SrRh2P2 (P3221), Fe substituting for Rh (site 2 of 2), 1 in 12 by HSE06 → substitution energy 2.5 eV
calcium rhodium silicide CaRh2Si2 (I4/mmm, No. 139), substitutional Ge impurity at the Si site, site fraction 1/10 by optB86b-vdW (remark: doubtful: it includes the strain energy of another functional's geometry) → substitution energy 0.4 eV
Ge2NbSb2V (P4mm, No. 99), substitutional Ti impurity at the Nb site, site fraction 1/4 by r2SCAN+SOC → substitution energy -0.3 eV
C3N4Zr7 (Cm, No. 8), substitutional B impurity at the C site (site 2 of 3), site fraction 1/9 by PET-OMat-S (machine-learned potential) → substitution energy 0.9 eV
chalcopyrite P2SnZn, substitutional Cr impurity at the Sn site, site fraction 1/8 by HSE06 (remark: doubtful: it includes the strain energy of another functional's geometry) → substitution energy 1.2 eV
calcium magnesium nickel germanide CaMgNiGe2 (I-4m2, No. 119), substitutional Zr impurity at the Ca site, site fraction 1/5 by HSE06 → substitution energy -0.1 eV
intermetallic Mg5PdAl (P4/mmm, No. 123), substitutional Sn impurity at the Mg site (14-fold site), site fraction 1/20 by r2SCAN → substitution energy 0.2 eV
HfPtSi (Pnma), Sb substituting for Si, 1 in 8 by PET-OMat-S (machine-learned potential) → substitution energy 1.8 eV